The reaction AsH3(g) → AsH2* + H* (dissociative adsorption; AsH2 goes to the Ga atom and H to the N atom) at two bonded surface atoms (bare Ga and bare N) on adsorbate-free GaAs(110) (1.35 nm² simulation cell) was studied in ωB97M-V//r²SCAN+rVV10 (remark: r2SCAN+rVV10 missed its lab check on barriers), where its transition-state energy relative to the adsorbed state equals 1.09 eV, its transition state energy with respect to the isolated reactants equals 0.41 eV and its reverse barrier equals 2.29 eV.

The recoil ejection of Si(NH2) from the surface of rearranged form of α-cristobalite SiO2(101) with NH2 (Si(NH2) with 3 Si-O bonds to the surface given 25.7 eV of translational energy straight out along the normal, its Si starting 2.35 Å under the highest atom, single run in a 1.63 nm² cell at 0 K) was studied in r²SCAN molecular dynamics, where its rise in potential energy 5.1 fs into the simulation equals 2.98 eV, its rise in potential energy 10.35 fs into the simulation equals 7.77 eV, its rise in potential energy 16.9 fs into the simulation equals 12.23 eV, its rise in potential energy 24.75 fs into the simulation equals 14.95 eV, its rise in potential energy 33.48 fs into the simulation equals 16.78 eV and its rise in potential energy 43.61 fs into the simulation equals 18.02 eV.

an SnS-type monolayer of SnSiSe2 (Si and Se above, Sn and Se below) (paraelectric phase, on the ferroelectric lattice) was studied in HSE06 on r²SCAN+rVV10 geometries (remark: not checked against measurements), where its total energy with respect to the polar structure equals 735.69 meV per 4-atom cell.

the reaction Hf(NH3)CpCl* → Hf(HCl)(NH2)(Cp)* on Hf/N-terminated HfN(100) was studied in r²SCAN+rVV10//rev-vdW-DF2 (remark: the same calculation in rev-vdW-DF2 missed its lab check; only an estimate, as no saddle converged; a reactant or product has no intact minimum), where its activation energy from the adsorbed reactant equals 1.93 eV.

Interstitial Pt in zinc-blende GaAs (F-43m) (charge +1, spin 1/2, about C1 symmetry, nucleus: As with 4 Ga at 2.41 to 2.47 Å, 3.93 Å from the atom with the most spin) was studied in hybrid DFT (HSE06) (remark: the isotropic part lacks core polarization; in a test radical the isotropic part was over 25% off the all-electron value), where its isotropic hyperfine coupling to arsenic-75 equals 19.4 MHz and its axial hyperfine interaction parameter b for ⁷⁵As (where A∥ = a + 2b) equals 11.5 MHz.

Within RPBE at r²SCAN's lattice, Li on Zn's site next to Li on Zn's site in zinc-blende ZnSe (F-43m) (charge 0, Cs symmetry, local vibrational mode: the 2nd highest of 4) is found to have a harmonic mode frequency ω (64-site supercell, Brillouin zone sampled at one point) of 415 1/cm.

The reaction Si-C + HBr → Si-Br + H-C of one molecule with one Si-C bond in SiOCN (amorphous, 11 at% H, model formula Si40O40N18C10H14) (saddle-point configuration for scission of one 1.84 Å bond selected as typical, 1 O and 3 C on the attacked Si, 2 H and 2 Si on the outgoing C, whose other bonds start at 105°, 109° and 114° to it) was studied in r²SCAN+rVV10 (remark: the glass is a bond-switching model; the highest of 2 saddles; a higher saddle may lie on the way), where its imaginary wavenumber ν̃‡ with the spectator glass atoms fixed equals 53 1/cm, its separation between the Si under attack and the departing C equals 2.86 Å, its Si–Br_mol distance at the attacked Si equals 3.46 Å, its internuclear distance r from the transferred H to the Br of the attacking molecule equals 4.27 Å and its distance of the transferred hydrogen atom from the leaving carbon atom equals 1.11 Å.

a (0001)-cut slab of B4 (wurtzite, P63mc) GaN with 7 cationic layers and vacuum on both sides (2×2 cell, 3 OH⁻ on the positive face and 3 H⁺ on the negative face, 1 In substituting Ga per 35 Å² cell, dopants in the middle layers) was studied in one-shot HSE06 on r²SCAN+rVV10 orbitals and geometries (remark: not checked against measurements), where its solution energy (taking up wurtzite InN and giving off wurtzite GaN) equals 0.522 eV per In.

Within harmonic transition-state theory on optB88-vdW//rev-vdW-DF2, the reaction SiH4* → SiH3* + H* on Si-terminated IrSi(011) (axes b < a < c) precovered with 2.5 CH2CHCH2 per nm² (1.57 nm² cell) (remark: the same calculation in rev-vdW-DF2 missed its lab check on clean surfaces' barriers; any barrier to entering the layer is left out) is found to have a common logarithm of the reaction probability per surface collision from the gas phase at 300 °C, layer blocking not included of -1.9.

outward diffusion of N at the Si-terminated NiSi2(111) surface (the most weakly bound atom of an adsorbed layer of 5.9 N atoms/nm² (3 per cell), with the others left on the surface, from its most stable site up to 2.58 Å deep to that on the surface) was studied in r²SCAN+rVV10 + harmonic transition-state theory on rescaled rev-vdW-DF2 geometries and vibrations (remark: not checked against measurements; the layer reconstructs the surface, and other reconstructions may be lower; a whole plane shifted sideways, so it may depend on the slab's size; the saddle leads to a state with a displaced host atom), where its decadic logarithm of the 200 °C rate coefficient in s⁻¹ equals -0.4, its decadic logarithm of the 300 °C rate coefficient in s⁻¹ equals 2.0 and its decadic logarithm of the 400 °C rate coefficient in s⁻¹ equals 3.7.

the vapor-phase conversion of Mo(CH3)2Cl2 and Al(CH3)3 into Mo(CH3)3Cl and Al(CH3)2Cl by exchange of ligands was studied in ωB97M-V//ωB97X-D3(BJ) (remark: not checked against measurements), where its enthalpy of reaction at 298 K equals -27.4 kJ mol⁻¹, its reaction Gibbs energy ΔrG at 100 °C and 1 bar equals -28.8 kJ mol⁻¹, its reaction Gibbs energy ΔrG at 200 °C and 1 bar equals -29.6 kJ mol⁻¹, its reaction Gibbs energy ΔrG at 300 °C and 1 bar equals -30.5 kJ mol⁻¹ and its reaction Gibbs energy ΔrG at 400 °C and 1 bar equals -31.5 kJ mol⁻¹.

The etch step (*N)2Si(OH)2 + H2O(g) → (*N)Si(OH)3 + *NH (H2O breaking the Si-N back bond, with a neighbouring group of the surface as the proton's relay; once the site has reacted with 1 H2O) on NH2/NH-terminated β-Si3N4(10-10) (4.5 NH2/nm², 4.5 NH/nm²) (lateral cell size: 1.32 nm²) was studied in HSE06-D3(BJ)//r²SCAN+rVV10 (remark: not checked against measurements), where its energy change on adsorption of the intact reactant (negative if bound) equals -0.62 eV, its product energy relative to the separated reactants equals -0.23 eV and its relative energy of the product at the best site found (separated reactants as zero) equals -0.45 eV.

Within r²SCAN+rVV10, a C atom (bonded to 3 H and C; C-C 1.52 Å; one of 2 alike) of intact adsorbed Ti(OiPr)4 on pristine Cu(111) (adsorbate coverage of 0.67 per nm²) is found to have a C-H bond distance of 1.09 Å and a height above the topmost non-hydrogen atom of the adsorbate-free surface of 6.8 Å.

Within RPBE on r²SCAN+rVV10 geometries, a shorted PbTiO3-based FeCAP (P4mm phase, (001) orientation) with Au(001) electrodes (16 cation layers, TiO2-terminated bottom and PbO-terminated top, fcc Au strained to match the film, abrupt interfaces, single domain, polarization up after spontaneous reversal from down) (remark: the same calculation in HSE06 missed its lab check; the electrode is strained by up to 5.7%) is found to have an electron Schottky barrier height with polarization pointing away from the interface of 1.03 eV, an electron barrier Φe at the interface with positive bound polarization charge of 0.34 eV, a depth of the valence-band maximum below the electrode Fermi level (P away from the interface) of 0.70 eV and a hole barrier height for polarization directed toward the interface of 1.39 eV.

Within rev-vdW-DF2, the band of the symmetric stretch of H bonded to B and Ru (the higher in wavenumber of 2 such; one mode per cell) at the reacting site after the step BH3 → BH2* + H* on bare Ru(0001) surface (slab model with a cell area of 1.0 nm²) (remark: not checked against measurements; the product may have lower forms) is found to have an IR intensity per cell from the dynamic dipole normal to the surface of 0.0 km/mol.

Within r²SCAN+rVV10, the polar o-phase of ZrO2 (Pca2₁) ((011) film, +3% biaxial strain, homogeneous switching via Pbcm with O crossing the cation planes) is found to have an average relative displacement of anions and cations on polarization reversal of 0.783 Å and an average dynamical charge per anion along the switching path of -2.05 e.

An O atom (bonded to 2 In, 1 Ga and 1 Zn; 3.68 Å from the defect) at an O vacancy holding two H (charge +2; as one H on metal and a hydroxyl; the missing O was bonded to 2 In and 2 Ga; nearest metals Ga at 1.7 Å, In at 2.3 Å, In at 2.4 Å, Ga at 2.6 Å and In at 3.5 Å) in amorphous mixed oxide of indium, gallium and zinc in the atomic proportions 3:2:1 was studied in HSE06 on r²SCAN geometries (remark: such values missed their lab check; a learned potential made the glass), where its ¹⁷O C_Q equals -2.26 MHz.

The reaction N(surface) + 3/2 F2(g) → 3 F(surface) + 1/2 N2(g) on GaN (10-10) slab with every top Ga bonded to one F and every top N to one H, after 4.1 N/nm² were exchanged, each N for 3 F (in-plane supercell area: 0.99 nm2) was studied in HSE06//r²SCAN+rVV10 (remark: not checked against measurements), where its mean reaction energy between zero coverage and this coverage equals -8.73 eV.

The reaction Sn(acnac)* + 3 F* → Sn vacancy + SnF3(acnac)(g) (acnac = 4-iminopent-2-en-2-olate) at a top Sn atom (originally bonded to 6 F) on SnF4 (001) (in-plane supercell area: 1.65 nm2) was studied in rev-vdW-DF2//r²SCAN+rVV10 (remark: not checked against measurements), where its E_des of the etch product equals 3.50 eV.

the etch reaction of GeH(OH)2-GeH3 with N(CH3)4⁺/OH⁻ (germanium cluster model, Ge-Ge bond breaking, aqueous) (3 additional explicit water molecules, 1 M preassociated etchant, associative pathway) was studied in ωB97M-V/SMD//B3LYP-D4 (remark: this method missed its lab check), where its G(reactant complex) − G(separated reactants) at 25 °C equals 4.3 kJ mol⁻¹, its Gibbs activation energy ΔG‡ of TS1 measured from the separate reactants (2 H transfers with formation of the Ge-O bond, 25 °C) equals 33.4 kJ mol⁻¹, its Gibbs energy change from the separated reactants to the first intermediate (adduct) at 25 °C equals 15.6 kJ mol⁻¹, its Gibbs free energy ΔG at 25 °C of the second transition state, in which the Ge–Ge bond breaks, referenced to infinitely separated reactants equals 52.1 kJ mol⁻¹, its Gibbs free energy of the second intermediate (bond cleaved, new group on the central atom) relative to the separated reactants at 25 °C equals 40.5 kJ mol⁻¹ and its ΔG(separated reactants → H-transfer TS3) at 25 °C equals 65.9 kJ mol⁻¹.

Within PBE0-D3(BJ) on r²SCAN+rVV10 geometries, the reaction Si-N + H2 → Si-H + H-N of one molecule with one Si-N bond in vitreous Si4O5N2 (minimum encountered when sampling such bonds) (remark: the same calculation in r2SCAN+rVV10 missed its lab check on reaction energies; a learned potential made the glass) is found to have a reaction energy ΔE referenced to the isolated molecule and the bare glass, negative if favorable of -1.71 eV.

An O atom (bonded to 3 In; 2.94 Å from the defect) at an O vacancy holding one H (charge +1; as H on metal; the missing O was bonded to 3 In and 1 Ga; nearest metals Ga at 1.7 Å, In at 2.4 Å, In at 2.4 Å, In at 2.8 Å and Zn at 3.5 Å) in amorphous mixed oxide of indium, gallium and zinc in the atomic proportions 5:1:6 was studied in LAK on r²SCAN geometries (remark: such values missed their lab check; a learned potential made the glass), where its ¹⁷O C_Q equals 5.31 MHz.

the reactant complex of the gas-phase ligand exchange SiH3OCH3 + AlH3 → SiH4 + AlH2(CH3O) (singlet) was studied in PBE0-D3(BJ)//ωB97X-D3(BJ) (remark: not checked against measurements), where its ΔH_298 with respect to the isolated reactants equals -88.1 kJ mol⁻¹.

substitutional Cl on the O site in amorphous In-Zn-O (In:Zn = 5:1) (averaged over sites, EF = CBM, ½Cl2 and ½O2 references) was studied in HISS (remark: a learned potential made the glass; not checked against measurements; some sites trap no further electrons), where its E_f (q = +1) equals 1.08 eV.

dicobalt hexacarbonyl tert-butylacetylene adsorbed on hydroxylated monoclinic HfO2(-111), with 2.3 terminal OH, 2.3 bridging OH and 2.3 H2O per nm² (molecular adsorption, coverage 0.76 nm⁻²) was studied in ωB97M-V//r²SCAN+rVV10 (remark: not checked against measurements), where its energy of adsorption, negative when adsorption is favorable equals -1.02 eV.

An O atom (bonded to 1 In and 3 Zn; 3.77 Å from the defect) at an O vacancy holding one H (charge +1; as H on metal; the missing O was bonded to 2 In and 2 Zn; nearest metals In at 1.9 Å, Zn at 2.0 Å, Zn at 2.2 Å, In at 3.0 Å and Ga at 3.0 Å) in amorphous mixed oxide of indium, gallium and zinc in the atomic proportions 1:1:4 was studied in DFT (r2SCAN) (remark: not checked against measurements; a learned potential made the glass; without the cell's charged background, about 0.2 eV higher per unit of positive charge; with the core hole its sign may differ), where its O 1s binding energy shift in the initial-state approximation, relative to the O mean in the pristine film equals 0.05 eV and its initial-state O 1s core-level binding energy shift relative to the same atom in the defect-free structure equals 0.37 eV.

Te_O in bixbyite In2O3 (spin-polarized, total moment 1 μB at charge state +1 and 0 μB at charge state 0) was studied in HISS (remark: one charge is never the lowest (negative U); the host also self-traps holes; such values missed their lab check), where its emission linewidth at 0 K for hole capture by the 0 charge state equals 0.38 eV.

Within ωB97M-V/SMD//B3LYP-D4, In–As bond cleavage in In(OH)2(H2O)-AsH2 (a cluster model of InAs) by HF in aqueous solution (pathway with the entering group first bound to the metal, at 1 M etchant with 2 more explicit waters) (remark: this method missed its lab check; includes the metal's uptake of water; the metal may hold too few waters) is found to have an electronic energy of the product complex relative to the isolated reactants of -27.2 kJ mol⁻¹.

surface dissociation of HI* to H* + I* on Mo(321) precovered by iodine (6.3 atoms nm⁻²) (periodic surface cell of 1.11 square nanometres) was studied in r²SCAN+rVV10//rev-vdW-DF2 (remark: the same calculation in rev-vdW-DF2 missed its lab check on clean surfaces' barriers; any barrier to entering the layer is left out), where its transition-state energy relative to the gas-phase reactant equals -0.50 eV.

[Cu(H2PO4)2(H2O)]- (solvent: water) (trigonal planar, singlet, ligand bound by 2 phosphoryl O, protonated at phosphoryl O ×4; ligand, in any protonation state: phosphate) was studied in B3LYP-D4/C-PCM with no outer waters, where its minimum Cu–O(phosphoryl) bond distance equals 1.993 Å, its longest copper–phosphoryl O bond length equals 2.001 Å and its distance between copper and the coordinated water oxygen equals 2.131 Å.

Within DFT (r2SCAN), ZnSe:Br (F-43m, N_Br = 3.4×10²⁰ cm⁻³, 1.56% of Se sites) (neutral dopants in a periodic supercell, lattice constants fixed at the undoped r2SCAN values, -43m site symmetry) (remark: not checked against measurements) is found to have an average Br nearest-neighbor distance of 2.687 Å, a Br offset from the regular lattice position of 0.00 Å and an average distance from the original host atom to its nearest neighbors before substitution of 2.454 Å.

Within DFT (r2SCAN), ZnO (P63mc) at a doping level of 1.2×10²¹ cm⁻³ (2.78% substitution of Zn by As) (neutral dopant superlattice, lattice fixed at the undoped r2SCAN value, Cs site, without SOC) (remark: not checked against measurements; another form is close in energy, and other methods may prefer it) is found to have a height of the Fermi level above the conduction band bottom in the undoped crystal with the same free-electron density and a uniform neutralising background of 1.222 eV.